First-principles data

V<sub>2</sub>Mo<sub>5</sub> in C2/m, monoclinic / r2SCAN / plasma frequency ω<sub>p</sub>: 7.1 eV / ⟨v_F²⟩^(1/2): 0.74 ×10⁶ m/s / logarithmic average phonon frequency ω<sub>log</sub>: 25 meV / ħω̄_2: 27 meV / λ⟨ω²⟩: 200 meV² / phonon energy at which the cumulative electron-phonon coupling λ(ω) reaches half its total: 27 meV
4H-Au in P6<sub>3</sub>/mmc, hexagonal / PBEsol with spin–orbit coupling / Drude plasma frequency in the a direction: 8.4 eV / ħω_p,c: 8.2 eV [experimental value: Au (Fm-3m): plasma energy = 9.01 eV (unscreened Drude value), plasma energy = 8.89 eV (Drude fit to optical data)]
Ta<sub>5</sub>As<sub>4</sub> in I4/m, tetragonal / PBEsol with spin–orbit coupling / plasma frequency ω<sub>p</sub>: 2.5 eV / ⟨v_F²⟩^(1/2): 0.35 ×10⁶ m/s / total density of states at E<sub>F</sub> (spin up + spin down): 0.35 per eV per atom / electron-phonon interaction constant λ<sub>el</sub>-ph: 0.31 / transport e-ph coupling strength (λ<sub>tr</sub>): 0.30 / phonon energy at 50% of the integrated transport EPC strength λ<sub>tr</sub>: 17 meV
LuCoC<sub>2</sub> in Amm2, orthorhombic / r2SCAN / plasma frequency ω<sub>p</sub>: 2.6 eV / ⟨v_F²⟩^(1/2): 0.26 ×10⁶ m/s / total density of states at E<sub>F</sub> (spin up + spin down): 0.42 per eV per atom / electron-phonon interaction constant λ<sub>el</sub>-ph: 0.32 / transport e-ph coupling strength (λ<sub>tr</sub>): 0.34 / phonon energy at 50% of the integrated transport EPC strength λ<sub>tr</sub>: 36 meV
Ca<sub>2</sub>Au<sub>6</sub>Ge<sub>3</sub> in P-62m, hexagonal / PBEsol with spin–orbit coupling / plasma frequency ω<sub>p</sub>: 3.4 eV / ⟨v_F²⟩^(1/2): 0.51 ×10⁶ m/s / logarithmic average phonon frequency ω<sub>log</sub>: 6.7 meV / ħω̄_2: 11 meV / λ⟨ω²⟩: 76 meV² / phonon energy at which the cumulative electron-phonon coupling λ(ω) reaches half its total: 6.0 meV
Pt5SnP in P4/mmm / PBEsol with spin–orbit coupling / plasma frequency ω<sub>p</sub>: 3.8 eV / ⟨v_F²⟩^(1/2): 0.50 ×10⁶ m/s / total density of states at E<sub>F</sub> (spin up + spin down): 0.35 per eV per atom / electron-phonon interaction constant λ<sub>el</sub>-ph: 0.44 / transport e-ph coupling strength (λ<sub>tr</sub>): 0.47 / phonon energy at 50% of the integrated transport EPC strength λ<sub>tr</sub>: 8.6 meV
Ca<sub>2</sub>MgPd<sub>2</sub> in Immm, orthorhombic / r2SCAN / Drude plasma frequency in the a direction: 5.5 eV / b-axis plasma energy: 5.3 eV / ħω_p,c: 4.6 eV
TaRu<sub>3</sub> in P-6m2, hexagonal / PBEsol with spin–orbit coupling / plasma frequency ω<sub>p</sub>: 6.0 eV / ⟨v_F²⟩^(1/2): 0.48 ×10⁶ m/s / total density of states at E<sub>F</sub> (spin up + spin down): 0.87 per eV per atom / electron-phonon interaction constant λ<sub>el</sub>-ph: 0.68 / transport e-ph coupling strength (λ<sub>tr</sub>): 0.65 / phonon energy at 50% of the integrated transport EPC strength λ<sub>tr</sub>: 19 meV